Simulation summary

Crystal & Symmetry & Method & Result \\
\hline
Sr$_2$CrSbO$_6$ & I4/m, No. 87 & r²SCAN+U & occupation n_3d per Cr atom 4.1; DOS-weighted average of E − E$_{VBM}$ over occupied Cr 3d states -2.26 eV; occupation n_5s per Sb atom 0.6; DOS-weighted average of E − E$_{VBM}$ over occupied Sb 5s states -8.64 eV; occupation n_5p per Sb atom 1.0; DOS-weighted average of E − E$_{VBM}$ over occupied Sb 5p states -5.45 eV \\
MgNi$_2$ & P6$_3$/mmc, No. 194 & DFT-r2SCAN & occupation n_3d per Ni atom 8.9; normalized first moment of the occupied Ni 3d projected density of states about E$_F$ -2.02 eV \\
RbTl$_2$LaI$_6$ & R3, No. 146 & r²SCAN+rVV10 & mean atoms-in-molecules (AIM) basin volume for Rb 29.8 Å^3; mean atoms-in-molecules (AIM) basin volume for Tl 34.3 Å^3; mean atoms-in-molecules (AIM) basin volume for La 23.4 Å^3; mean atoms-in-molecules (AIM) basin volume for I 55.6 Å^3 \\
Y$_2$CuTiS$_5$ & Cmc2$_1$, No. 36 & DFT-r2SCAN & mean Ti spin magnetic moment including the spin polarization it induces 0.78 μ_B \\
Pd2ScF8 & C2/m & DFT-r2SCAN & logarithmic volume derivative of the magnetic moment 0.25; incompressibility K 40.5 GPa \\
Tl$_2$PuSnS$_4$ & P2/m, No. 10 & r²SCAN+rVV10 & nearest-neighbour Pu–S distance 2.70 Å; nearest-neighbour Sn–S distance 2.82 Å; nearest-neighbour Tl–S distance 3.17 Å \\
AcRuO$_4$Cl & C2/m, No. 12 & DFT-r2SCAN & occupation n_3p per Cl atom 5.4; DOS-weighted average of E − E$_{VBM}$ over occupied Cl 3p states -1.85 eV; occupation n_2p per O atom 4.6; DOS-weighted average of E − E$_{VBM}$ over occupied O 2p states -3.85 eV \\
Ti$_6$TaNb$_2$ & Ibam, No. 72 & DFT-r2SCAN & L* 82; a* value -1; b* coordinate in CIELAB colour space 3; C* value in CIELAB color space 3 \\